magnesium yttrium oxide MgY2O4 in No. 64 by HSE06 (remark: doubtful) → orientationally averaged effective hole mass (harmonic average) 1.741 m_e